Computed values

Calculations on MnNi$_{14}$Sn [#123] with PBEsol yield an E$_{form}$ of -0.04 eV/atom.